{"formula": "gas-phase reaction HfI4 + cyclo[NHSiH2NHSiH2] → Hf(NHSiH2NHSiH2I)I3", "case": "second reactant: a molecular model of a silazane ring of two Si; surface modeled: silicon nitride", "xc": "transition-state theory with Eckart tunneling on PBE0-D3(BJ)//ωB97X-D3(BJ)", "remark": "not checked against measurements; a structure keeps a stray imaginary mode; overstated, as the saddle lies below the reactants", "log10 k_HPL at 100 °C (k in cm³/molecule/s)": -12.2, "log10 k_HPL at 200 °C (k in cm³/molecule/s)": -12.8, "log10 k_HPL at 300 °C (k in cm³/molecule/s)": -13.2, "log10 k_HPL at 400 °C (k in cm³/molecule/s)": -13.4}
{"formula": "gas-phase reaction MoCl5 + SiH(OSiH3)3 → MoHCl4 + SiCl(OSiH3)3", "case": "second reactant: a molecular model of a hydride; surface modeled: silica", "xc": "transition-state theory with Eckart tunneling on r2SCAN-D4//ωB97X-D3(BJ)", "remark": "not checked against measurements", "log10 k_HPL at 100 °C (k in cm³/molecule/s)": -21.6, "log10 k_HPL at 200 °C (k in cm³/molecule/s)": -20.5, "log10 k_HPL at 300 °C (k in cm³/molecule/s)": -19.7, "log10 k_HPL at 400 °C (k in cm³/molecule/s)": -19.1}
{"formula": "the gas-phase protolysis Ru(EtCp)2 + HI → Ru(EtCp)I + EtCpH", "case": "EtCpH: 1-ethylcyclopentadiene", "xc": "transition-state theory with Eckart tunneling on r2SCAN-D4//ωB97X-D3(BJ)", "remark": "the same calculation in ωB97M-V missed its lab check on rates", "log10 k_HPL at 100 °C (k in cm³/molecule/s)": -28.2, "log10 k_HPL at 200 °C (k in cm³/molecule/s)": -23.7, "log10 k_HPL at 300 °C (k in cm³/molecule/s)": -21.7, "log10 k_HPL at 400 °C (k in cm³/molecule/s)": -20.5}
{"formula": "the gas-phase ligand exchange WOCl4 + AlH3 → WH(O)Cl3 + AlH2Cl", "xc": "transition-state theory with Eckart tunneling on ωB97M-V//ωB97X-D3(BJ) (ωB97X-V for some structures)", "remark": "not checked against measurements; in ωB97M-V at 300 °C it's limited by collisions, so only an upper bound; overstated, as the saddle lies below the reactants", "log10 k_HPL at 100 °C (k in cm³/molecule/s)": -9.4, "log10 k_HPL at 200 °C (k in cm³/molecule/s)": -9.3, "log10 k_HPL at 300 °C (k in cm³/molecule/s)": -9.3, "log10 k_HPL at 400 °C (k in cm³/molecule/s)": -9.3}
{"formula": "gas-phase addition of NH3 to MoO2Br2 to form MoO(NH2)(OH)Br2", "xc": "transition-state theory with Eckart tunneling on ωB97M-V//ωB97X-D3(BJ)", "remark": "not checked against measurements; may be far slower at low pressure", "log10 k_HPL at 100 °C (k in cm³/molecule/s)": -27.7, "log10 k_HPL at 200 °C (k in cm³/molecule/s)": -24.8, "log10 k_HPL at 300 °C (k in cm³/molecule/s)": -22.8, "log10 k_HPL at 400 °C (k in cm³/molecule/s)": -21.4}
{"formula": "gas-phase oxidative addition Ru(chd)(CO)2 + HCl → RuH(chd)Cl(CO)2", "case": "chd: 1,3-cyclohexadiene", "xc": "transition-state theory with Eckart tunneling on PBE0-D3(BJ)//ωB97X-D3(BJ)", "remark": "the same calculation in ωB97M-V missed its lab check on rates; part of the path wasn't followed, so the barrier may be higher; a lower saddle may exist; overstated, as the saddle lies below the reactants; may be far slower at low pressure", "log10 k_HPL at 100 °C (k in cm³/molecule/s)": -10.7, "log10 k_HPL at 200 °C (k in cm³/molecule/s)": -11.2, "log10 k_HPL at 300 °C (k in cm³/molecule/s)": -11.6, "log10 k_HPL at 400 °C (k in cm³/molecule/s)": -11.9}
{"formula": "gas-phase ligand exchange via proton transfer TiCl4 + HN(CH3)2 → Ti(N(CH3)2)Cl3 + HCl", "xc": "transition-state theory with Eckart tunneling on CCSD(T)//ωB97X-D3(BJ)", "remark": "the same calculation in ωB97M-V missed its lab check on rates; its basis overbinds saddles with such heavy atoms, so the barrier is probably too low", "log10 k_HPL at 100 °C (k in cm³/molecule/s)": -20.6, "log10 k_HPL at 200 °C (k in cm³/molecule/s)": -19.2, "log10 k_HPL at 300 °C (k in cm³/molecule/s)": -18.3, "log10 k_HPL at 400 °C (k in cm³/molecule/s)": -17.6}
{"formula": "gas-phase reaction MoOCl4 + cyclo[OSiH2OSiH2OSiH2] → MoO(OSiH2OSiH2OSiH2Cl)Cl3", "case": "second reactant: a molecular model of a siloxane ring of three Si; surface modeled: silica", "xc": "transition-state theory with Eckart tunneling on PW6B95-D3(BJ)//ωB97X-D3(BJ)", "remark": "not checked against measurements", "log10 k_HPL at 100 °C (k in cm³/molecule/s)": -24.0, "log10 k_HPL at 200 °C (k in cm³/molecule/s)": -22.1, "log10 k_HPL at 300 °C (k in cm³/molecule/s)": -20.8, "log10 k_HPL at 400 °C (k in cm³/molecule/s)": -19.9}